Computed values

## In2FeZr6 [P-62m]
r2SCAN meta-GGA results
mean net atomic charge of Zr from Bader analysis: 0.88 e
mean net atomic charge of Fe from Bader analysis: -2.15 e
mean net atomic charge of In from Bader analysis: -1.58 e

## Ag8Pd4Sr [I4/mmm]
r2SCAN meta-GGA results
shortest Pd–Ag distance: 2.72 Å
closest Ag–Ag contact distance: 2.82 Å
shortest Sr–Ag distance: 3.26 Å

## PuCa2N2 [R-3m]
r2SCAN+rVV10 results
mean atomic volume: 20 Å^3/atom

## ZnNi2O5 [Pmmn]
r2SCAN+U+rVV10 results
formation energy per atom: -0.7 eV/atom

## MnPbNa2Cl6 [R3]
r2SCAN+U+rVV10 results
mean Bader atomic volume of sodium: 9.1 Å³
mean Bader atomic volume of lead: 24.3 Å³
mean Bader atomic volume of manganese: 11.6 Å³
mean Bader atomic volume of chlorine: 32.7 Å³

## Mg2GeSe4 [I-42m]
r2SCAN+rVV10 results
bulk-to-shear modulus ratio: 2.58
longitudinal elastic wave velocity (v_l): 3.56 km s⁻¹
shear sound velocity: 1.80 km s⁻¹
average speed of sound: 2.02 km s⁻¹
θ_Debye: 200 K
minimum lattice contribution to the thermal conductivity: 0.44 W/(m·K)

## Cd2HgTe3 [Cmc21]
r2SCAN+rVV10 shifted to the HSE06 gap results
zero-frequency electronic refractive index: 2.86
optical dielectric constant: 8.21
real part of the complex refractive index at 589 nm: 3.13
zero-frequency electronic birefringence Δn(0): 0.015
birefringence at 589 nm: 0.030
direct absorption onset at α = 1 μm⁻¹: 1.12 eV

## Au4Ba3P2 [C2/m]
r2SCAN+rVV10 results
imaginary part of the dielectric constant due to interband transitions at 3 eV: 7.7
imaginary part of the dielectric constant due to interband transitions at 5 eV: 7.6